CrSr3N3 (P63/m), mobile electrons; r²SCAN with spin–orbit coupling (remark: The undoped crystal's own electrons and holes change the coefficient by 10 μV/K or more up to 10²⁰ per cm³ at 300 K, up to 10²¹ at 600 K and up to 10²¹ at 900 K, and the second set's often at heavier doping and lower temperature too. Those values, of which some even have their sign reversed, hang on the overlap, and on giving electrons and holes the same relaxation time. r2SCAN can close a real gap. HSE06 gives these bands no gap); Seebeck coefficient (1e+18 cm⁻³ doping, 600 K) -7 uV/K; Seebeck coefficient (1e+19 cm⁻³ doping, 600 K) -7 uV/K; Seebeck coefficient (1e+20 cm⁻³ doping, 600 K) -6 uV/K; Seebeck coefficient (1e+21 cm⁻³ doping, 600 K) 7 uV/K
Bi2MnF12 (P1), at 300 K; r²SCAN+U; wavenumber below which modes carry 50% of the heat in a polycrystal with 100 nm grains 34 cm^-1; wavenumber below which modes carry 90% of the heat in a polycrystal with 100 nm grains 228 cm^-1
alpha-plumbous oxide, 300 K; r²SCAN+rVV10; lattice contribution to the thermal conductivity parallel to a 10 W/m·K; LTC along the b-axis 10 W/m·K; κph ∥ c 1.9 W/m·K; vs lab value: PbO (phase not stated): thermal conductivity 2.77 W/(m K) (ceramic, 311 K, not fully dense, bulk density 7.98 g/cm3, high vacuum apparatus), thermal conductivity 2.77 W/(m K) (ceramic, 311 K, bulk density 7.98 g/cm3, not fully dense)
Y3Ir2AuIn3 (P-62m); r2SCAN; plasma frequency ωp 4.0 eV; RMS Fermi speed 0.42 ×10⁶ m/s; ω_log 10 meV; coupling-weighted RMS phonon energy 12 meV; Eliashberg function moment 2∫ω α²F(ω) dω 97 meV²; λ-weighted median phonon energy 11 meV
C7H14O2Cl2 (P1); r²SCAN and r²SCAN+rVV10; largest ωLO among the polar modes 3441 cm^-1
YAsTe (Pnma); r²SCAN+rVV10; vibrational contribution to the free energy at 50 K 25 meV per atom; vibrational contribution to the free energy at 100 K 20 meV per atom; vibrational contribution to the free energy at 200 K -2 meV per atom; vibrational contribution to the free energy at 298 K -36 meV per atom; vibrational contribution to the free energy at 600 K -183 meV per atom; vibrational contribution to the free energy at 1000 K -437 meV per atom
CsHo2Ag3Te5 (Cmcm), at 300 K; r²SCAN+rVV10; wavenumber below which modes carry 50% of the heat in a polycrystal with 100 nm grains 24 cm^-1; wavenumber below which modes carry 90% of the heat in a polycrystal with 100 nm grains 63 cm^-1
MgAg2SiS4 (I-4), holes; r²SCAN with spin–orbit coupling; Seebeck coefficient (1e+18 cm⁻³ doping, 900 K) 790 uV/K; Seebeck coefficient (1e+19 cm⁻³ doping, 900 K) 592 uV/K; Seebeck coefficient (1e+20 cm⁻³ doping, 900 K) 394 uV/K; Seebeck coefficient (1e+21 cm⁻³ doping, 900 K) 199 uV/K
CoBa2F6 (I4/mmm); r²SCAN+U (remark: without LO-TO splitting); highest-frequency Γ mode without LO–TO splitting 479 cm^-1
EuSbO4 (P21/c); r2SCAN (remark: without LO-TO splitting); highest-frequency Γ mode without LO–TO splitting 766 cm^-1
ZnCd4S5 (R3m); r2SCAN; vibrational contribution to the free energy at 50 K 32 meV per atom; vibrational contribution to the free energy at 100 K 27 meV per atom; vibrational contribution to the free energy at 200 K 6 meV per atom; vibrational contribution to the free energy at 298 K -26 meV per atom; vibrational contribution to the free energy at 600 K -165 meV per atom; vibrational contribution to the free energy at 1000 K -409 meV per atom
Ca4GdO(BO3)3 (Cm); r²SCAN and HSE06; wavenumber of the most intense infrared band 1257 cm^-1; IIR of the strongest band 3197 km/mol; sum of infrared (IR) band intensities 13450 km/mol; largest ωLO among the polar modes 1363 cm^-1